First-principles data

r²SCAN + SOC gives electrons in Na2C2O4 (space group P21/c) a Seebeck coefficient α for a doping density of 1e+18/cm³ at 900 K of -771 μV/K, a Seebeck coefficient α for a doping density of 1e+19/cm³ at 900 K of -572 μV/K, a Seebeck coefficient α for a doping density of 1e+20/cm³ at 900 K of -375 μV/K and a Seebeck coefficient α for a doping density of 1e+21/cm³ at 900 K of -182 μV/K.
r²SCAN+U gives CrNb2O6 (space group #136) a u_rms,∥c(Cr, 298 K) of 0.054 Å, a √⟨u_⊥c²⟩ of Cr at 298 K of 0.055 Å, a u_rms,∥c(Nb, 298 K) of 0.062 Å, a √⟨u_⊥c²⟩ of Nb at 298 K of 0.068 Å, a u_rms,∥c(O, 298 K) of 0.069 Å and a √⟨u_⊥c²⟩ of O at 298 K of 0.073 Å.
r²SCAN+U gives grattarolaite (Fe3O3(PO4)) (remark: without LO-TO splitting) a highest phonon wavenumber at q = 0 (without LO–TO splitting) of 1081 1/cm.
hybrid DFT (HSE06) predicts that hole carriers in RbTbS2 (space group #166) has a Seebeck coefficient α for a doping density of 1e+18/cm³ at 900 K of 719 μV/K, a Seebeck coefficient α for a doping density of 1e+19/cm³ at 900 K of 521 μV/K, a Seebeck coefficient α for a doping density of 1e+20/cm³ at 900 K of 325 μV/K and a Seebeck coefficient α for a doping density of 1e+21/cm³ at 900 K of 155 μV/K.
DFT (r2SCAN) predicts that monoclinic KYW2O8 (at 600 K) has a phonon thermal conductivity along the a axis of 1.5 W/m·K, a phonon thermal conductivity along b of 1.2 W/m·K and a lattice part of the thermal conductivity along c of 2.0 W/m·K.
HSE06 + SOC predicts that conduction electrons in Sr2Cu2ZnO2S2 (space group #139) has a Seebeck coefficient α for a doping density of 1e+18/cm³ at 600 K of -401 μV/K, a Seebeck coefficient α for a doping density of 1e+19/cm³ at 600 K of -211 μV/K and a Seebeck coefficient α for a doping density of 1e+20/cm³ at 600 K of -70 μV/K.
DFT (r2SCAN) gives Pr(SO4)Cl (space group #14) (at 300 K) a κ_L along a in a single 100 nm grain of 1.0 W/m·K, an intragrain lattice thermal conductivity along b for a grain size of 100 nm of 1.0 W/m·K and an intragrain lattice thermal conductivity along c for a grain size of 100 nm of 0.85 W/m·K.
DFT (r2SCAN) gives Mg2Si5N8 (space group #9) a frequency of the strongest Raman-active phonon of 164 1/cm, an integrated intensity of the strongest Raman line as a percentage of the total of 28, a Raman scattering efficiency of the most intense mode of 40 ×10⁻⁹ per cm per sr, a combined scattering efficiency of all Raman-active modes of 150 ×10⁻⁹ per cm per sr and an average high-frequency dielectric constant ε_∞ of 3.90.